First-principles data

When the molybdenum tungsten oxide MoWO6 (space group P4mm) is calculated with PW91, the highest zone-centre vibration of the computed cell is 985.1 cm⁻¹.